MS-PBEl predicts that Pd4SiP [I41/amd] has a density of states within about 0.4 eV of the Fermi energy of 0.567 states/eV per atom. HSE06 hybrid DFT gives a (001) slab of ScPdIn2 (~11 Å thick, indexed on the ordered crystal's axes) a theoretical bandgap energy of 0.0 eV. optB88-vdW gives the (10-10) facet of IrCu3 [P6_3/mmc, #194] (film 4.5 angstroms in thickness) an electron work function of 5.2 eV. r2SCAN+D3(BJ)-ATM predicts that a neutral vacant oxygen site (next to 5 Li and 1 Ta) in trilithium tantalate (Li3TaO4) [C2/m, #12] (pure-element reservoirs, 48-atom supercell) has a defect formation energy of 6.3 eV. r2SCAN+SOC gives the (100) surface of CaPtSiGe2 [I4mm] (13.1 Å film) a density of states within about 0.2 eV of the Fermi energy of 0.333 states/eV per atom. AM05 gives Y8CN3 [R-3m, #166] a density of states within about 0.4 eV of the Fermi energy of 0.790 states/eV per atom. OFR2 gives a neutral vacant yttrium site in CaY2Ag6 [P6/mmm, #191] (27-atom supercell) a density of states within about 0.4 eV of the Fermi energy of 0.542 states/eV per atom. In the lab, undoped BaO (Fm-3m) shows a band gap of 4.2 eV (single crystal). DFT (PBEsol) gives a hydrogen-on-oxygen substitution in rock salt baria [Fm-3m, #225] (sublattice concentration 1/16) (remark: doubtful: the moment doesn't fit the electron count, so bands are partly filled on this k-mesh) a theoretical widest DOS gap near the Fermi level E_F of 1.767 eV and a theoretical E_LUMO − E_HOMO of 0.000 eV.